Calculations on the reaction O-H* + Ru(chd)(CO)3 → O-Ru(CO)3(chd·H)* (Ru(chd)(CO)3 = tricarbonyl(1,3-cyclohexadiene)ruthenium) at a full inhibitor layer of acetic acid (bound by AcOH + OH* → C2H3O2* + H2O; 3.4 per nm²) on amorphous SiO<sub>2</sub> with 4.1 OH/nm² (lateral cell area: 1.45 nm²) with r2SCAN+rVV10 (remark: not checked against measurements; one patch of a glass that a learned potential made; the slab has a lower form) yield a TS energy relative to separated reactants of 2.42 eV, a reaction barrier from the adsorbed state of 3.16 eV, a ΔE‡ shift of the TS level by the inhibitor (inhibited − uninhibited, best site on each) of 2.51 eV and a reaction energy to the adsorbed products, relative to the separated reactants of 1.27 eV.
With ωB97M-V//r2SCAN+rVV10, we obtain for the reaction O-H* + HfCp(NMe2)3 → O-Hf(C5H5)(NMe2)2* + HNMe2 (HfCp(NMe2)3 = (cyclopentadienyl)tris(dimethylamido)hafnium) at a full inhibitor layer of methanethiol (bound by MeSH + OH* → CH3S* + H2O; 3.3 per nm²), less one molecule per cell, on amorphous HfO2 with 6.7 OH per nm² (1.19 nm² cell) (remark: not checked against measurements; one patch of a glass that a learned potential made) a TS energy relative to separated reactants of -1.10 eV, a reaction barrier from the adsorbed state of 0.30 eV, a ΔE‡ shift of the TS level by the inhibitor (inhibited − uninhibited, best site on each) of 0.71 eV and an overall energy change of reaction from isolated reactants to isolated products of -1.28 eV.
With rev-vdW-DF2//r2SCAN+rVV10, we obtain for the reaction Ru(EtCp)2 → C14H17Ru* + H* (by C-H scission; Ru(EtCp)2 = bis(ethylcyclopentadienyl)ruthenium) on W(110) (clean surface) (lateral cell area: 1.13 nm²) (remark: r2SCAN+rVV10 missed its lab check on barriers; crowded by its periodic images) a TS energy relative to separated reactants of -3.46 eV.
Calculations on the reaction [C5H7O2]* + RuCp2 → C5H5* + [C5H7O2]Ru(C5H5) (RuCp2 = bis(cyclopentadienyl)ruthenium) at a full inhibitor layer of acetylacetone (enol) (bound by Hacac + NH2* → C5H7O2* + NH3; 3.4 per nm²) on amorphous Si<sub>3</sub>N<sub>4</sub> with surface densities of 4.3 NH<sub>2</sub> and 4.3 NH per nm² (lateral cell area: 1.16 nm²) with optB88-vdW//r2SCAN+rVV10 (remark: not checked against measurements; from a constrained structure, not a true saddle; its edge-sharing tetrahedra may be unusually reactive; one patch of a glass that a learned potential made; the slab has a lower form) yield a TS energy relative to separated reactants of 6.09 eV and a reaction barrier from the adsorbed state of 6.87 eV.
With optB88-vdW//r2SCAN+rVV10, we obtain for the reaction MoF6 → MoF5* + F* on wurtzite-structure (B4) CoO(0001) with 5.7 bridging OH per nm², standing in for the native oxide of cobalt (lateral cell area: 1.40 nm²) (remark: r2SCAN+rVV10 missed its lab check on barriers; a higher saddle may lie on the way; a lower path may exist; other bonds change too; the saddle may be that of another motion; this method nearly closes the oxide's gap) a TS energy relative to separated reactants of -2.55 eV.
With r2SCAN+rVV10, we obtain for the reaction Ru(chd)(CO)3 → C9H7O3Ru* + H* (by C-H scission; Ru(chd)(CO)3 = tricarbonyl(1,3-cyclohexadiene)ruthenium) at a full inhibitor layer of acetic acid (bound by AcOH → C2H3O2* + ½ H2; 7.6 per nm²), less one molecule per cell, on bare Ru(0001) (1.57 nm² cell) (remark: not checked against measurements) a TS energy relative to separated reactants of 1.28 eV, a reaction barrier from the adsorbed state of 1.81 eV and a ΔE‡ shift of the TS level by the inhibitor (inhibited − uninhibited, best site on each) of 4.27 eV.
Calculations on the reaction [C2H2N3]* + Mo(CO)6 → [C2H2N3]Mo(CO)5* + CO at a full inhibitor layer of 1,2,4-triazole (bound by triazole + OH* → C2H2N3* + H2O; 2.7 per nm²), less one molecule per cell, on amorphous Al2O3 with 7.2 OH per nm² (1.11 nm² cell) with HSE06-D3(BJ)//r2SCAN+rVV10 (remark: not checked against measurements; an unconfirmed saddle; one patch of a glass that a learned potential made; the slab has a lower form) yield a TS energy relative to separated reactants of 0.81 eV and a reaction barrier from the adsorbed state of 1.48 eV.
Calculations on the reaction Mo(NMe2)4 → C8H23MoN4* + H* (by C-H scission; Mo(NMe2)4 = tetrakis(dimethylamido)molybdenum) at a full inhibitor layer of (dimethylamino)trimethylsilane (bound by SiMe3(NMe2) → SiC5H14N* + ½ H2; 2.0 per nm²) on Mo(110) (clean surface) (lateral cell area: 1.54 nm²) with optB88-vdW//r2SCAN+rVV10 (remark: not checked against measurements) yield a TS energy relative to separated reactants of 0.63 eV, a reaction barrier from the adsorbed state of 1.44 eV, a ΔE‡ shift of the TS level by the inhibitor (inhibited − uninhibited, best site on each) of 4.05 eV and a reaction energy to the adsorbed products, relative to the separated reactants of 0.25 eV.
Calculations on the reaction Si-O + NH3 → Si-NH2 + H-O of one molecule with one Si-O bond in amorphous SiO<sub>2</sub> with one OH group per six Si atoms (Si<sub>36</sub>O<sub>75</sub>H<sub>6</sub> model) (one bond chosen as representative, 1.62 Å long, coordination 4 O at the attacked Si and 2 Si at the leaving O, angle at that O 137°) with r2SCAN on r2SCAN+rVV10 geometries (remark: barely checked against measurements; the glass is a bond-switching model; probably about 0.2 eV too low, to judge by coupled cluster on molecules) yield a barrier height ΔE‡ relative to the infinitely separated molecule and glass of 1.77 eV and a barrier to reaction from the molecule's energetically most favourable state beside the bond of 1.73 eV.
With optB88-vdW//r2SCAN+rVV10, we obtain for the reaction [C5H4N]* + Ru(chd)(CO)3 → [C5H4N]Ru(chd)(CO)2* + CO (Ru(chd)(CO)3 = tricarbonyl(1,3-cyclohexadiene)ruthenium) at a full inhibitor layer of pyridine (bound by pyridine → C5H4N* + ½ H2; 4.5 per nm²) on bare TiN(100) (1.78 nm² cell) (remark: not checked against measurements; from a constrained structure, not a true saddle) a TS energy relative to separated reactants of 5.82 eV.